DFT results

lone rhodium adatom at an A step on Rh(111) whose edge has bismuth in every second site
functional: PBEsol
remark: the adatom is metastable, as it's lower once it enters or rearranges the surface; the added element's arrangement is assumed
d(Rh)_min at the bottom of the step: 2.52 Å
Bader charge at the step's foot: -0.09 e
size of the Hirshfeld local spin moment at the step foot: 0.00 μ_B

single Ru adatom on a coherently strained Rh bilayer on a substrate of Ir(111)
functional: PBEsol
remark: functionals disagree on its spin; the added element's arrangement is assumed
d_TS(ad–Rh), shortest, lowest-barrier hop: 2.32 Å
height above the topmost atom of the clean surface at the saddle point of the lowest-barrier hop: 1.76 Å
Bader charge at the transition state for the most favourable hop: 0.19 e
abs(m_s) of the adatom from Hirshfeld partitioning, saddle point of the lowest-barrier hop: 1.70 μ_B